Simulation summary

formula  space group  case  measured  functional  calculated band-gap energy [eV]
ZrCu2Sn  P63/mmc, no. 194  -  -  DFT-HSE06  0.00
stannic oxide (SnO2)  Pnma, no. 62  constrained to the PbO2 lattice  unstrained SnO2 (rutile, P42/mnm): band gap 3.7 eV (0 K)  DFT-HSE06  1.86
In2Ga3P3As2  R3m, no. 160  under biaxial strain of +0.5% in the (11-20) plane  -  TASK  1.08
NbWO5  Amm2, no. 38  constrained to the RuWO5 lattice  -  DFT-HSE06  0.00
Ag3NO3Se  R3c, no. 161  -  -  PBEsol+D3(BJ)  0.75
Pt3Rh  P-6m2, no. 187  constrained to the Pt3Au lattice  -  PBEsol+SOC  0.00
scandium triiodide (ScI3)  R-3, no. 148  under biaxial strain of +1.5% in the (0001) plane  -  DD-RSH-CAM  3.98
Nb3N2  R-3c  -  -  PBEsol+DMFT  0.00
Sc2InAlN4  Pm, no. 6  +1% uniaxial deformation along [010]  -  DFT-HSE06  2.85
NiAl2S4  C2/m, no. 12  constrained to the NiGa2S4 lattice  -  HSE12  2.86
CsGaCl3  P-1  -  -  DD-RSH-CAM  7.09
MgLu3O  Pmmm, no. 47  constrained to the MgSc3O lattice  -  r²SCAN+D3(BJ)  0.00